rhombohedral Y-Zn-Ga compound Y2Zn15Ga2 (space group R-3m, No. 166); DFT (r2SCAN) (remark: metallic, and in good metals electrons carry most of the heat); bulk modulus divided by modulus of rigidity 1.48; longitudinal sound velocity 4.94 km s⁻¹; sound velocity v_T (shear mode) 2.95 km s⁻¹; average sound velocity 3.26 km s⁻¹; Debye temperature 388 K; glass limit of κ_lat 0.96 W/(m·K)
Pt2ScO6 (space group P-31m); DFT (r2SCAN) (remark: metallic, and in good metals electrons carry most of the heat); bulk modulus divided by modulus of rigidity 2.53; longitudinal sound velocity 5.73 km s⁻¹; sound velocity v_T (shear mode) 2.91 km s⁻¹; average sound velocity 3.26 km s⁻¹; Debye temperature 432 K; glass limit of κ_lat 1.3 W/(m·K)
rhombohedral Ca-Hf-Bi compound CaHfBi2 (space group R-3m, No. 166); r²SCAN+rVV10 (remark: metallic, and in good metals electrons carry most of the heat); bulk modulus divided by modulus of rigidity 1.70; longitudinal sound velocity 3.33 km s⁻¹; sound velocity v_T (shear mode) 1.91 km s⁻¹; average sound velocity 2.12 km s⁻¹; Debye temperature 205 K; glass limit of κ_lat 0.42 W/(m·K)
orthorhombic yttrium zinc germanide Y6Zn5Ge (space group Cmmm, No. 65); DFT (r2SCAN) (remark: metallic, and in good metals electrons carry most of the heat); bulk modulus divided by modulus of rigidity 1.74; longitudinal sound velocity 4.58 km s⁻¹; sound velocity v_T (shear mode) 2.61 km s⁻¹; average sound velocity 2.90 km s⁻¹; Debye temperature 306 K; glass limit of κ_lat 0.68 W/(m·K)
cubic strontium aluminum iridium oxide Sr2AlIrO6 (space group Fm-3m, No. 225); DFT (r2SCAN) (remark: metallic, and in good metals electrons carry most of the heat); bulk modulus divided by modulus of rigidity 1.86; longitudinal sound velocity 6.75 km s⁻¹; sound velocity v_T (shear mode) 3.78 km s⁻¹; average sound velocity 4.21 km s⁻¹; Debye temperature 556 K; glass limit of κ_lat 1.6 W/(m·K)
tetragonal Sc-Au-Ga compound Sc4AuGa3 (space group P4/mmm, No. 123); DFT (r2SCAN) (remark: metallic, and in good metals electrons carry most of the heat); bulk modulus divided by modulus of rigidity 2.41; longitudinal sound velocity 4.67 km s⁻¹; sound velocity v_T (shear mode) 2.41 km s⁻¹; average sound velocity 2.70 km s⁻¹; Debye temperature 302 K; glass limit of κ_lat 0.74 W/(m·K)
hexagonal Th-Pd-In compound ThPdIn (space group P-62m, No. 189); DFT (r2SCAN) (remark: metallic, and in good metals electrons carry most of the heat); bulk modulus divided by modulus of rigidity 2.67; longitudinal sound velocity 3.87 km s⁻¹; sound velocity v_T (shear mode) 1.93 km s⁻¹; average sound velocity 2.17 km s⁻¹; Debye temperature 226 K; glass limit of κ_lat 0.53 W/(m·K)
monoclinic Ni-Ir compound NiIr (space group C2/m, No. 12); DFT (r2SCAN) (remark: metallic, and in good metals electrons carry most of the heat); bulk modulus divided by modulus of rigidity 2.42; longitudinal sound velocity 5.03 km s⁻¹; sound velocity v_T (shear mode) 2.59 km s⁻¹; average sound velocity 2.91 km s⁻¹; Debye temperature 372 K; glass limit of κ_lat 1.1 W/(m·K)